Computed values

Formula & Space group & System & Theory & Average volume per atom [Å³/atom] \\
\hline
Ti2ZnGa3 & Cmmm & - & DFT-PBEsol & 14.9 \\
hexagonal Hf$_{3}$C$_{2}$Sb & #194 & (0001) plane strained biaxially by -1.5% & SevenNet-l3i5 (machine-learned potential) & 15.7 \\